Simulation summary

According to unimolecular rate theory on ωB97M(2)//PBE0-D3(BJ), gaseous Mo(CH2CHCHCH2)3 (10 Pa in N2 diluent (100 Pa)) (remark: the same calculation in ωB97M-V missed its lab check on main-group rates; the fastest channel needs a change of spin, so may be far slower; far from the other functionals; a ground state's spin is unsure) has a log10 of an upper bound on the total one-step unimolecular decomposition rate in s⁻¹ (100 °C) of -7.0, a log10 of an upper bound on the total one-step unimolecular decomposition rate in s⁻¹ (200 °C) of -1.0, a log10 of an upper bound on the total one-step unimolecular decomposition rate in s⁻¹ (300 °C) of 2.9, a log10 of an upper bound on the total one-step unimolecular decomposition rate in s⁻¹ (400 °C) of 5.4 and a temperature at which an upper bound on the total one-step unimolecular decomposition rate reaches 0.01 s⁻¹ of 180 °C.

According to rev-vdW-DF2, the reaction Ir(CH2CHCH2)(CO)3* + O* → Ir(CH2CHCH)(CO)3* + OH* on the Ir(111) surface has a C-H distance in the transition state (breaking bond) of 1.40 Å, a H-O distance in the transition state (forming bond) of 1.22 Å, a magnitude of the transition state's imaginary frequency (rigid slab) of 1350 cm-1, a net Bader charge on the adsorbate in the transition state of -1.16 e and a zero-point correction to the forward barrier of -0.19 eV.

According to binary-encounter-Bethe (BEB) theory on Hartree-Fock orbitals with an ωB97M-V threshold, gaseous TiF3 (name: titanium trifluoride) (remark: not checked against measurements; Hartree-Fock's electronic state may differ from DFT's) has a peak total electron-impact ionization cross section of 5.73 Å² and an electron energy at the peak of the ionization cross section of 122 eV.

At the HSE06 on r2SCAN geometries level, a Zn atom (neighbours O at 1.92, 1.96, 1.99 and 2.20 Å; H at 1.69 Å; nearest metal Zn at 2.73 Å; 1.69 Å from the defect) at interstitial H (charge -1; as H on metal; nearest metals Zn at 1.7 Å, In at 1.9 Å, In at 2.6 Å, Zn at 2.7 Å and In at 3.0 Å) in amorphous oxide with a metal composition of In:Ga:Zn = 2:1:1 (remark: such values missed their lab check; a learned potential made the glass; usually not the lowest form at this charge) shows a quadrupole coupling C_Q of ⁶⁷Zn of 17.6 MHz and a field-gradient asymmetry η of 0.20.

At the RPBE + defect scattering theory level, a Re_Si center in titanium disilicide (TiSi2) (Fddd, orthorhombic) (axes labelled so that c > b > a) (remark: not checked against measurements) shows a residual resistivity in the dilute limit (averaged over directions) of 28.2 μΩ cm per at.%.

At the r²SCAN level, Pca2₁ ZrO2 with Al on 3.12% and Ta on 3.12% of the cation sites (zero external stress, random alloy modelled by one Zr30AlTaO64 SQS) (remark: not checked against measurements) shows a Hill bulk modulus of 194 GPa and a Hill shear modulus of 101 GPa.

According to harmonic transition-state theory on r2SCAN+rVV10//rev-vdW-DF2, the reaction SiCl3I* → SiCl3* + I* on Ru/Si-terminated CsCl-type RuSi(110) (remark: the same calculation in rev-vdW-DF2 missed its lab check on barriers) has a log10 of the forward rate constant in s⁻¹ (200 °C) of 9.0, a log10 of the forward rate constant in s⁻¹ (300 °C) of 9.6, a log10 of the forward rate constant in s⁻¹ (400 °C) of 10.1, a log10 of the backward rate constant in s⁻¹ (300 °C, per site at unit coverages) of -5.8 and a log10 of the reaction probability per collision from the gas (300 °C) of -0.4.

At the r2SCAN+rVV10//rev-vdW-DF2 level, the reaction CCCHCHCC* → CCHCHCC* + C* on Al/Ni-terminated NiAl(110) (remark: not checked against measurements) shows a reaction energy (each species adsorbed separately) of 0.49 eV.

According to PBE0-D3(BJ)/SMD//B3LYP-D4 with no outer waters, the aqueous equilibrium [FeCl5(H2O)]²⁻ + Cl⁻ ⇌ [FeCl6]³⁻ + H2O (remark: the same calculation in ωB97M-V/SMD missed its lab check; the method's mean absolute error on like measurements is 8.8 log units) has a log10 of the binding constant at 25 °C of -4.8.

According to rev-vdW-DF2//r2SCAN+rVV10, the reaction Mo(C6H6)2 → C12H11Mo* + H* (by C-H scission) at a full inhibitor layer of acetylacetone (enol) (bound by Hacac → C5H7O2* + ½ H2; 2.7 per nm²), less one molecule per cell, on bare W(110) slab (cell footprint 1.48 nm²) (remark: not checked against measurements; a spectator ligand has slipped on or left its metal; other bonds change too) has an activation barrier (from the adsorbed state) of 0.34 eV.

At the a mean-field microkinetic model on optB88-vdW//rev-vdW-DF2 (worse than guessing on published processes) level, thermal (plasma-free) ALD of Rh on Rh(111), Rh(acac)(CO)2 + CH3OH chemistry (doses: 10 Pa for 2 s then 100 Pa for 10 s, with 5 s purges, acac: acetylacetonate) (remark: this model missed its lab check; the model has no sink for the precursor's carbon, so any that stays limits growth; saturation is unsure, as dense layers rebuild the surface; no growth of Rh, with solid C favoured; that may be false, as this functional puts deposition too far uphill; not yet steady) shows a net Rh growth per cycle (100 °C) of 0.014 atoms/nm².

According to transition-state theory on r2SCAN+rVV10, the reaction O-SiCl3* + H2O + H2O → O-SiCl2(OH)* + HCl + H2O (co-reactant's ligand exchange; following O-H* + SiCl4 → O-SiCl3* + HCl; the grafted Si is bonded to one O of the surface) on α-cristobalite SiO2(101) with 4.9 single silanols per nm² (1.63 nm² cell) (remark: this method missed its lab check on barriers; a higher saddle may lie on the way; the products lie above the transition state) has a log10 of the rate constant of crossing the barrier in s⁻¹ (from the adsorbed state, 100 °C) of 4.5, a log10 of the rate constant of crossing the barrier in s⁻¹ (from the adsorbed state, 200 °C) of 6.0, a log10 of the rate constant of crossing the barrier in s⁻¹ (from the adsorbed state, 300 °C) of 6.9 and a log10 of the rate constant of crossing the barrier in s⁻¹ (from the adsorbed state, 400 °C) of 7.6.

At the RPBE level, a lone Sb adatom at a step of Mo(110) whose edge runs along a close-packed row (remark: the same calculation in r2SCAN+rVV10 missed its lab check on barriers) shows a hopping barrier on the upper terrace of 0.553 eV, a hopping barrier along the step's foot of 0.447 eV, a barrier for descending the step by a hop, from its upper edge of 0.761 eV, a Ehrlich-Schwoebel barrier by a hop (descent saddle less terrace saddle) of 0.441 eV, a barrier for descending the step by exchange, from its upper edge of 0.965 eV and a Ehrlich-Schwoebel barrier by exchange (descent saddle less terrace saddle) of 0.645 eV.

At the GGA-PBEsol level, Zr2Au intermetallic (I4/mmm, tetragonal) (cell and coordinates from the r²SCAN meta-GGA) (remark: the lattice has imaginary phonons at 295 K in one or more functionals) shows a product ρλ of resistivity and mean free path (constant mean free path, along a) of 18.7 ×10⁻¹⁶ Ω m², a product ρλ of resistivity and mean free path (constant mean free path, along c) of 16.8 ×10⁻¹⁶ Ω m² and a product ρλ of resistivity and mean free path (constant mean free path, from the conductivity's mean over directions) of 18.0 ×10⁻¹⁶ Ω m².

According to HSE06 ΔSCF on r2SCAN geometries, a Ga atom (neighbours O at 1.90, 1.91, 1.91 and 2.01 Å; H at 1.73 Å; nearest metal Zn at 3.05 Å; 1.73 Å from the defect) at an O vacancy holding one H (charge +1; as H on metal; the missing O was bonded to 3 In and 1 Ga; nearest metals Ga at 1.9 Å, In at 2.2 Å, In at 2.4 Å, In at 2.6 Å and Ga at 3.6 Å) in amorphous InGaZnO4 (remark: not checked against measurements; a learned potential made the glass; without the cell's charged background, about 0.2 eV higher per unit of positive charge) has a core-level Ga 2p binding-energy shift (relative to its element's mean in the defect-free film) of 0.53 eV.

At the r²SCAN level, an O atom (bonded to 1 In and 2 Ga; 3.24 Å from the defect) at interstitial H (charge -1; as H on metal; nearest metals Zn at 1.8 Å, In at 1.9 Å, Zn at 3.0 Å, Zn at 3.1 Å and In at 3.2 Å) in amorphous oxide with a metal composition of In:Ga:Zn = 4:2:3 (remark: such values missed their lab check; a learned potential made the glass; usually not the lowest form at this charge) shows a quadrupole coupling C_Q of ¹⁷O of 5.07 MHz and a field-gradient asymmetry η of 0.24.

At the r2SCAN on r2SCAN+rVV10 geometries level, a free-standing (112) film of 8 cation layers cut from tetragonal (P42/nmc) ZrO2 (indexed on a 3.6 × 3.6 × 5.2 Å cell, at -3% biaxial strain, bare) (remark: not checked against measurements; it may have no barrier to the lower form; only metastable) shows a surface energy (mean of both faces, relative to the equally strained crystal) of 1.61 J/m², an energy relative to the bulk monoclinic (P21/c) phase without strain of 587.3 meV per cation and a magnitude of the difference between its faces' vacuum levels of 0.00 eV.

According to r2SCAN ΔSCF on r2SCAN+rVV10 geometries, an N atom (in C12H30HfN3; bonded to 2 C and Hf; one of 3 alike) of the adsorbed product of the step O-H* + Hf(NEt2)4 → O-Hf(NEt2)3* + HNEt2 on hydroxylated alpha-phase Al2O3 (0001) with 15.3 × 10¹⁴ bridging OH groups per cm² (coverage 0.73 × 10¹⁴ cm⁻²) (remark: not checked against measurements; the product may have lower forms) has a core-level N 1s binding-energy shift (relative to N bonded to 2 C and Hf in gaseous Hf(NEt2)4) of -1.37 eV, an initial-state part of the N 1s shift (relative to N bonded to 2 C and Hf in gaseous Hf(NEt2)4) of -0.72 eV and a final-state (screening) part of the N 1s shift (relative to N bonded to 2 C and Hf in gaseous Hf(NEt2)4) of -0.65 eV.

According to ωB97M-V//ωB97X-D3(BJ), gaseous TaCl3(OEt) (name: trichloro(ethoxo)tantalum) (remark: spin-contaminated) has a change in the anion's energy on relaxing from the neutral's geometry of -0.75 eV.

At the GGA-PBEsol level, polar Pca2₁ Hf0.5Zr0.5O2 containing Gd on 6.25% of cation sites together with compensating O-site vacancies on 1.56% of O sites (in-plane lattice fixed to the polar phase's (111) plane at +3% biaxial strain, most stable orientation of this phase, one Hf15Zr15Gd2O63 special quasirandom structure) (remark: not checked against measurements) shows an energy relative to the polar Pca21 film of 0.0 meV per formula unit.

According to r2SCAN-D4//ωB97X-D3(BJ), the gas-phase dissociation AlCl3(NCMe) → AlCl3 + MeCN (NCMe: acetonitrile) (remark: not checked against measurements) has a bond dissociation energy at 0 K of 1.28 eV.

At the r2SCAN+rVV10 level, Pt6 cluster on defective freestanding 1L-MoS2, with 1 of every 16 top-face S atoms missing (most stable horizontal arrangement) (remark: the flat form isn't level) shows a shortest Pt-Pt distance within the cluster of 2.51 Å, a shortest distance to a surface S atom of 2.22 Å, a net Bader charge on the cluster of -0.32 e, a net Hirshfeld spin moment on the cluster of 1.8 μB and an adhesion energy against the free cluster frozen in this shape (positive if bound) of 8.38 eV.

At the r²SCAN level, one In interstitial in porous carbon-doped oxide (SiCOH) with a methyl-to-Si ratio of 2/3 (charge state q = +1, arithmetic mean over cells) (remark: the glass is a bond-switching model) shows a Bader charge of In (at the transition state of migration) of 0.89 e, a net spin moment (at the transition state of migration) of 0 μB, a distance from In to its nearest atom (at the transition state of migration) of 2.53 Å and a strain energy of the glass (at the transition state of migration) of 0.49 eV.

According to B2GP-PLYP-D3(BJ)//ωB97X-D3(BJ), the gas-phase dissociative ionization e⁻ + TiMeCl → TiCl + CH3⁺ + 2 e⁻ (remark: not checked against measurements) has a thermochemical threshold energy at 0 K of 12.47 eV.